Simulation summary

intermetallic Ag3Sn (P6_3/mmc, no. 194) by HSE06 hybrid DFT (remark: doubtful: it includes the strain energy of another functional's geometry) → energy relative to the Pmmn structure 4.36 meV/atom
intermetallic MoNi3 (P6_3/mmc, no. 194) by EAM (force field) → energy relative to the Pmmn structure 23.23 meV/atom
intermetallic PtCu (Pm-3m, no. 221) by DFT-LDA (remark: doubtful: it includes the strain energy of another functional's geometry) → energy relative to the Pmmn structure -21.94 meV/atom